Calculated properties

| compound | symmetry | system | method | result |
|---|---|---|---|---|
| Ni2Al3 | P-3m1 | Sc migration by the vacancy mechanism, on Al's site, paired with a vacancy of Al | r²SCAN | QTAIM (Bader) net atomic charge of Sc at the saddle point 1.51 e; local magnetic moment on Sc in the transition state 0 Bohr magnetons; transition-state relaxation volume 5.4 Å^3; minimum Sc-Ni distance at the transition state 2.47 Å; minimum Sc-Al distance at the transition state 2.82 Å |
| cubic scandium oxide | - | (Mg$_{\mathrm{Sc}}$–N$_{\mathrm{O}}$) defect complex, charge 0, on the Sc site with 6 O at 2.08 to 2.16 Å, atom: Sc with 1 N at 2.04 Å and 5 O at 2.05 to 2.13 Å, 2.0 Å from the defect | r²SCAN | ground-state q$_{Bader}$(Sc) 1.98 e; Δq$_{Bader}$(Sc) relative to the pristine bulk -0.09 e |
| wurtzite gallium nitride | - | (Sc$_{\mathrm{Ga}}$–Be$_{\mathrm{i}}$) defect complex, charge +2, atom: Sc with 4 N at 2.05 to 2.16 Å, part of the defect | r²SCAN | ground-state q$_{Bader}$(Sc) 1.89 e |
| NbSi$_2$ (niobium disilicide) | P6$_2$22 | Sc$_{\mathrm{Si}}$ center | r²SCAN | Sc Bader charge 1.39 e; local magnetic moment on Sc 0 Bohr magnetons; defect relaxation volume 10.0 Å^3; nearest Sc–Si separation 2.66 Å; nearest Sc–Nb separation 2.75 Å |